DFT (PBEsol) gives monoclinic GeSi₄C (Cm) a N(E) within ~0.2 eV of E_F of 0.079 states/eV per atom.